{"compound": "monoclinic CuInZrTe4", "space_group": "P2/m", "method": "r2SCAN+rVV10", "ρ [g/cm³]": 6.09, "decomposition energy ΔE_d (compound minus competing phases) [meV/atom]": 72, "cohesive energy [eV per atom]": 3.82, "DOS at E_F [per eV per atom]": 0.16}